{"formula": "amorphous form of InGaZnO4", "case": "O atom (bonded to 1 In and 2 Zn; 2.53 Å from the defect) at interstitial H (charge -1; as a hydroxyl; nearest metals Zn at 2.4 Å, Ga at 2.6 Å, In at 2.6 Å, In at 2.9 Å and Zn at 3.2 Å)", "xc": "LAK on r²SCAN geometries", "remark": "such values missed their lab check; a learned potential made the glass; it may ionize in a larger cell; metals trap two of the electrons, and in HSE06 such forms are almost never as stable as charge +1; includes a lasting rearrangement of the glass", "quadrupole coupling C_Q of ¹⁷O [MHz]": 5.16}